Calculated properties

## 4H-silicon carbide, point defect Hg_Si, 4H polytype, charge -1, spin 1/2, on the hexagonal site of Si, about C1 symmetry, nucleus: Si with 4 C at 1.85 to 1.90 Å, 5.01 Å from the atom with the most spin
DFT-HSE06 results
remark: rough, as it's sensitive to the k-mesh; the isotropic part lacks core polarization
²⁹Si principal hyperfine coupling constant (smallest in magnitude): 12.7 MHz
²⁹Si A-tensor principal component of second-largest magnitude: 16.7 MHz
silicon-29 hyperfine interaction along the principal axis of strongest coupling: 17.2 MHz